First-principles data

Experiment gives CuNiO2 (phase not stated) a band gap of 2.4 eV (sol-gel film on p-Si).
Task: estimate the hybrid DFT (HSE06) result for CuNiO<sub>2</sub> (copper nickel oxide) (C2/m).
Answer: calculated E<sub>gap</sub> 3.10 eV

Task: estimate the DFT (r2SCAN) result for Ca2CuGe2As (R3m).
Answer: calculated E<sub>gap</sub> 0.00 eV

Q: What does r2SCAN+rVV10 give for Pb<sub>3</sub>ZrO<sub>5</sub> (lead zirconium oxide) (P-1)?
A: The calculated E<sub>gap</sub> is 1.41 eV.

Q: What does hybrid DFT (HSE06) give for CaSc<sub>2</sub>O<sub>4</sub> (calcium scandium oxide) (C2/m)?
A: The calculated E<sub>gap</sub> is 3.31 eV.

Q: What does DFT (r2SCAN) give for SrC<sub>2</sub> (strontium carbide) (I4/mcm)?
A: The calculated E<sub>gap</sub> is 1.68 eV.

Q: What does r2SCAN+rVV10 give for Na<sub>7</sub>AgPd<sub>4</sub>Te<sub>7</sub>Se (Cm)?
A: The calculated E<sub>gap</sub> is 0.40 eV.

Task: estimate the DFT (r2SCAN) result for Na<sub>4</sub>ZnNiO<sub>3</sub> (sodium zinc nickel oxide) (P4/mmm).
Answer: calculated E<sub>gap</sub> 0.00 eV

As measured, NiS2 (Pa-3) has a band gap of 0.3 eV (pyrite).
Task: estimate the r2SCAN+rVV10 result for pyrite-type NiS<sub>2</sub> (Pa-3).
Answer: calculated E<sub>gap</sub> 0.55 eV

Experiment gives CuBi (phase not stated) a band gap of 0 eV (a metal, no gap).
Task: estimate the DFT (LDA) result for intermetallic CuBi (R-3).
Answer: calculated E<sub>gap</sub> 0.00 eV

Q: What does r2SCAN+U give for AuV<sub>3</sub>O<sub>6</sub> (gold vanadium oxide) (Pm)?
A: The calculated E<sub>gap</sub> is 0.00 eV.

Task: estimate the DFT (r2SCAN) result for Ba<sub>3</sub>V<sub>2</sub>O<sub>7</sub> (barium vanadium oxide) (I4/mmm).
Answer: calculated E<sub>gap</sub> 0.00 eV

Task: estimate the G0W0 with spin-orbit coupling result for HfTe<sub>2</sub>O<sub>5</sub>F<sub>2</sub> (Cmme).
Answer: calculated E<sub>gap</sub> 5.82 eV